Simulation summary

| Crystal | System | Theory | Remark | ⟨ICOHP⟩ of intact Al–O back bonds, before modification, surface Al sites taking up 1 added F [eV] | Average Al-O back-bond ICOHP after surface modification (unbroken bonds, surface Al with 1 added F) [eV] |
|---|---|---|---|---|---|
| initially bare α-Al2O3(1-102), after adsorbing 6.6 HF per nm² | 1.22 nm² cell | r2SCAN+rVV10 | from a provisional projection | -5.00 | -4.18 |